Calculated properties

Task: estimate the r2SCAN meta-GGA result for Nb10Ta2AlSc10CoO48 (P1, No. 1).
Answer: volume 11.4 Å³/atom

Q: What does the study of doping limits (r2SCAN+rVV10, against HSE06's band edges) give for tetragonal zinc diphosphide?
A: The p-type doping limit above the VBM is -0.32 eV, the n-type doping limit (E_CBM − EF) is -0.37 eV and the higher of the two doping limits, each measured into the gap from its band edge is -0.32 eV.